ZnAu2Al [P4/mmm] (on the lattice of MgAu2Al) was studied in HSE06, where its N(E) within ~0.2 eV of E_F equals 0.213 states/eV per atom and its average Fermi velocity equals 12.54 10⁵ m/s.
Within optB88-vdW, tetragonal Ti4IrAg [P4/mmm, #123] is found to have a N(E) within ~0.2 eV of E_F of 0.553 states/eV per atom.